GaN (gallium mononitride) (P63mc), wurtzite structure, in tension along [0001], other stresses relaxed by r²SCAN → d(Ga–N) of the most stretched bond at tensile strain ε = 0% 1.955 Å, d(Ga–N) of the most stretched bond at tensile strain ε = 1% 1.966 Å, d(Ga–N) of the most stretched bond at tensile strain ε = 2.5% 1.983 Å, d(Ga–N) of the most stretched bond at tensile strain ε = 5% 2.017 Å, d(Ga–N) of the most stretched bond at tensile strain ε = 7.5% 2.060 Å, d(Ga–N) of the most stretched bond at tensile strain ε = 10% 2.115 Å